At the r2SCAN+rVV10 level, a 4-atom Fe cluster on bare TiN(100) (lowest flat-lying form) (remark: its magnetic state differs between methods) shows a smallest Fe-Fe separation within the cluster of 2.38 Å, a closest contact with a surface N atom of 1.92 Å, an overall charge state of the cluster from Bader charge analysis of 0.21 e, a Σm_Hirshfeld over the cluster atoms (spin only) of 13.2 Bohr magnetons and a cluster–support adhesion energy, E_adh (gas-phase cluster fixed in the adsorbed geometry as reference, positive for binding) of 7.12 eV.